rearranged model of F-containing a-HfO2 with O replaced at an areal density of 0.8 nm⁻² by 2 F per O, 1.20 nm² cell / r2SCAN+rVV10 (remark: from a provisional projection; one patch of a glass that a learned potential made) / average ICOHP of intact back bonds to F and O before modification, for surface Hf that bonds to 2 added F -4.58 eV / ICOHP averaged over the intact back bonds from surface Hf carrying 2 added F to its F and O neighbors, after modification -4.56 eV